Calculated properties

When MoTe2 in P-6m2 is calculated with r2SCAN+rVV10, the frequency of the highest phonon mode is 294 cm-1, the mean vibrational frequency is 159 cm-1, the Debye temperature θD from the average phonon frequency is 304 K, the max. phononic bandgap width is 52 cm-1, the ZPVE is 29.5 meV per atom and the cV(298 K) is 0.201 J/g·K.